Within r2SCAN meta-GGA, cubic LiTaO$_3$ in P2$_1$3 is found to have a NN Ta–O separation of 1.94 Å and a NN Li–O separation of 2.03 Å.
orthorhombic ScOF in Pmmn was studied in r2SCAN+rVV10, where its number of electrons in occupied 3d states per Sc atom equals 1.1, its barycentre of the filled part of the Sc 3d band referenced to the valence band edge E$_v$ equals -2.81 eV, its number of electrons in occupied 2p states per O atom equals 5.0, its barycentre of the filled part of the O 2p band referenced to the valence band edge E$_v$ equals -1.74 eV, its number of electrons in occupied 2p states per F atom equals 5.6 and its barycentre of the filled part of the F 2p band referenced to the valence band edge E$_v$ equals -3.76 eV.
orthorhombic BiCuPdSe$_3$ in P2$_1$2$_1$2$_1$ was studied in r2SCAN meta-GGA, where its elastic constant C$_{11}$ equals 48.8 GPa, its elastic constant C$_{12}$ equals 35.2 GPa, its elastic constant C$_{13}$ equals 42.8 GPa, its elastic constant C$_{22}$ equals 76.6 GPa, its elastic constant C$_{23}$ equals 39.0 GPa and its elastic constant C$_{33}$ equals 80.6 GPa.
triclinic C$_{30}$H$_{22}$N$_2$S$_6$ in P$\bar{1}$ was studied in r2SCAN+rVV10, where its E$_{hull}$ equals 162 meV atom⁻¹, its atomisation energy per atom equals 5.17 eV atom⁻¹ and its ρ equals 1.62 g/cm³.